Calculated properties

Ga4Al3N4As3 (space group Imm2) | GGA-PBEsol | lowest optical phonon at the zone centre (negative if imaginary): 48.72 cm⁻¹
Cd2Zn2SeTe3 (space group P-4m2) | Stillinger-Weber (force field) | lowest optical phonon at the zone centre (negative if imaginary): 56.00 cm⁻¹